{"compound": "O vacancy near the interface of SiO2 on a Si0.75Ge0.25(001) layer strained to the Si lattice", "system": "5.7 Å into the amorphous SiO2 from interface 1, total charge 0, reaction: Si-Si + HCl → Si-Cl + H-Si", "method": "HSE", "remark": "one path at one site in one model; an end point may not be fully relaxed; may include a change elsewhere in the stack; not checked against measurements", "final-state energy relative to the isolated neutral site and gas-phase HCl [eV]": -1.10}